| Formula | Space group | System | Theory | Remark | Result |
|---|---|---|---|---|---|
| VNbO4 (vanadium niobium oxide) | C2/m, no. 12 | (001) surface plane, 6.2 Å thick | r²SCAN | - | magnetic moment 0.33 μB/atom |
| ordered Sr0.75Ca0.25S | Cmmm, no. 65 | - | HSE | - | calculated widest gap near the Fermi level 3.430 eV; calculated gap between filled and empty levels 3.430 eV |
| VMo intermetallic | Pm-3m, no. 221 | (110) surface plane, 12.9 Å thick | HISS+SOC | - | work function 4.74 eV |
| RbCl2F (110) | P4/mmm, no. 123 | 16.8 Å thick | WC | - | electron affinity 3.77 eV |
| HfPdSi (hafnium palladium silicide) | Pnma, no. 62 | point defect Pd_i^0, 24 atoms per supercell | r²SCAN+D3(BJ)-ATM | - | calculated gap between filled and empty levels 0.000 eV |
| WNi3 | I4/mmm | - | r²SCAN | - | density of states within about 0.4 eV of the Fermi level 0.644 states/eV per atom |
| Sc2Zr2Ag intermetallic | I4/mmm, no. 139 | (110) surface plane, 6.7 Å thick | GGA-PBEsol | - | density of states within about 0.2 eV of the Fermi level 1.275 states/eV per atom |
| Y3ZnAl2 intermetallic | P-3m1, no. 164 | - | MACE-MPA-0 (machine-learned potential) | - | lowest optical phonon at the zone centre (negative if imaginary) 60.78 cm⁻¹ |
| Cu2CrS4 (copper chromium sulfide) | I-42m, no. 121 | - | r²SCAN+rVV10 | - | formation energy -0.50 eV/atom |
| Ca6Pt5Au intermetallic | Immm, no. 71 | - | MACE-MPA-0 (machine-learned potential) | - | lowest optical phonon at the zone centre (negative if imaginary) 29.43 cm⁻¹ |
| CdAt2 | R-3m, no. 166 | atomically thin sheet, thickness of 4 layers | r²SCAN+D3(BJ) | - | cleavage energy 0.23 J/m2 |
| Cu2Cr3TaS8 (copper chromium tantalum sulfide) | R-3m, no. 166 | point defect Ni_Cr, 1/6 substitution | PBEsol+DMFT | not the ground state | largest lasting moment of a d shell in the paramagnet 3.105 μB; largest instantaneous moment of a d shell 3.336 μB |